Calculated properties

- (100)-oriented NiFeB2 surface in No. 31, 7.7 Å thick film: PBE (remark: doubtful) density of states N(E) averaged over approximately EF ± 0.2 eV 0.508 states/eV per atom
- (001)-oriented C54 TiGe2 surface in No. 70, 11.0 Å thick film: PBEsol density of states N(E) averaged over approximately EF ± 0.2 eV 0.749 states/eV per atom
- rutile IrO2: PBE density of states N(E) averaged over approximately EF ± 0.2 eV 0.487 states/eV per atom
- (10-10)-oriented BiIn surface in No. 194, 10.8 Å thick film: PBE+D3(BJ) density of states N(E) averaged over approximately EF ± 0.2 eV 0.619 states/eV per atom
- (100)-oriented MoWTa surface in No. 42, 8.0 Å thick film: PBEsol density of states N(E) averaged over approximately EF ± 0.2 eV 1.022 states/eV per atom
- (11-20)-oriented NiTiSi4 surface in No. 166, 5.5 Å thick film: PBEsol density of states N(E) averaged over approximately EF ± 0.2 eV 0.590 states/eV per atom
- CaNi2Si2 in I4/mmm: PBEsol density of states N(E) averaged over approximately EF ± 0.2 eV 0.577 states/eV per atom
- TaMoN2 in P-3m1, (10-10) surface, 9.9 Å film: PBEsol density of states N(E) averaged over approximately EF ± 0.2 eV 0.413 states/eV per atom
- beta-brass (CuZn) in Pm-3m: r²SCAN density of states N(E) averaged over approximately EF ± 0.2 eV 0.241 states/eV per atom, mean magnitude of the group velocity on the Fermi surface 13.35 10⁵ m/s
- (010)-oriented GaInSb2 surface in No. 8, 14.1 Å thick film: r²SCAN density of states N(E) averaged over approximately EF ± 0.2 eV 0.376 states/eV per atom
- CdSiP2 in No. 160: PBEsol density of states N(E) averaged over approximately EF ± 0.2 eV 0.287 states/eV per atom, mean magnitude of the group velocity on the Fermi surface 3.660 10⁵ m/s
- HfMoN2 in P-6m2, (11-20) surface, 10.8 Å film: PBE density of states N(E) averaged over approximately EF ± 0.2 eV 0.594 states/eV per atom
- (001)-oriented fcc Ag surface, 12.4 Å thick film: RPBE+D3 density of states N(E) averaged over approximately EF ± 0.2 eV 0.271 states/eV per atom
- NiCu2Al3, (10-10) film, about 7 Å thick ({211} on the underlying cubic axes), with Co for the outermost Al: PBE density of states N(E) averaged over approximately EF ± 0.2 eV 0.818 states/eV per atom, spin polarization around the Fermi energy -34.66 %, largest single-site spin moment (m_max) 1.127 μ_B
- Ni2RuSi6 in No. 164: PBEsol density of states N(E) averaged over approximately EF ± 0.2 eV 0.258 states/eV per atom, VRH shear modulus G 53.51 GPa, VRH Young's modulus 144.7 GPa, elastic stiffness constant C11 230.1 GPa, elastic stiffness constant C12 129.9 GPa, elastic stiffness constant C13 112.3 GPa
- LaC2, (001) film, about 13 Å thick, with B for the outermost C: PBE density of states N(E) averaged over approximately EF ± 0.2 eV 0.437 states/eV per atom
- (100)-oriented alpha-ZrSi surface in No. 62, 10.5 Å thick film: PBE density of states N(E) averaged over approximately EF ± 0.2 eV 0.558 states/eV per atom
- L10 CuAu in No. 123: LDA density of states N(E) averaged over approximately EF ± 0.2 eV 0.306 states/eV per atom, mean magnitude of the group velocity on the Fermi surface 10.66 10⁵ m/s
- (010)-oriented Ti7ZrN4 surface in No. 38, 7.0 Å thick film: revPBE density of states N(E) averaged over approximately EF ± 0.2 eV 0.889 states/eV per atom
- NiTe in R-3m, sheet, 2 layers: r²SCAN density of states N(E) averaged over approximately EF ± 0.2 eV 0.699 states/eV per atom
- (11-20)-oriented WC-type NbN surface, 13.2 Å thick film: PW91 density of states N(E) averaged over approximately EF ± 0.2 eV 0.390 states/eV per atom
- NbSe2 in No. 194, freestanding sheet, 3 monolayers: LDA density of states N(E) averaged over approximately EF ± 0.2 eV 0.901 states/eV per atom
- (010)-oriented Nb2TiCN2 surface in No. 44, 6.5 Å thick film: PBEsol density of states N(E) averaged over approximately EF ± 0.2 eV 0.387 states/eV per atom
- (110)-oriented CsCl-type CdAg surface, 11.7 Å thick film: WC density of states N(E) averaged over approximately EF ± 0.2 eV 0.372 states/eV per atom
- PdTa2S6 in No. 12, freestanding sheet, 2 monolayers: rev-vdW-DF2 density of states N(E) averaged over approximately EF ± 0.2 eV 0.137 states/eV per atom
- (010)-oriented Nb2TaN3 surface in No. 38, 5.9 Å thick film: rev-vdW-DF2 density of states N(E) averaged over approximately EF ± 0.2 eV 0.613 states/eV per atom
- TiOCl in No. 59: r²SCAN+D3(BJ) density of states N(E) averaged over approximately EF ± 0.2 eV 0.518 states/eV per atom
- (110)-oriented Ti4CN3 surface in No. 123, 8.5 Å thick film: WC density of states N(E) averaged over approximately EF ± 0.2 eV 0.363 states/eV per atom
- ZrHfSe2Te2 in No. 6, freestanding sheet, 2 monolayers: optB88-vdW density of states N(E) averaged over approximately EF ± 0.2 eV 0.143 states/eV per atom
- (11-20)-oriented PdNi surface in No. 166, 6.6 Å thick film: LDA density of states N(E) averaged over approximately EF ± 0.2 eV 1.592 states/eV per atom, spin polarization around the Fermi energy -74.28 %, largest single-site spin moment (m_max) 0.885 μ_B
- YLaTe6 in No. 38: LDA density of states N(E) averaged over approximately EF ± 0.2 eV 0.250 states/eV per atom
- MoW in No. 65: PBEsol density of states N(E) averaged over approximately EF ± 0.2 eV 0.537 states/eV per atom, mean magnitude of the group velocity on the Fermi surface 7.597 10⁵ m/s